DFT results

- MgZn$_{2}$Cd$_{2}$O$_{5}$ (space group Cm): PBEsol volume 13.3 Å³ per atom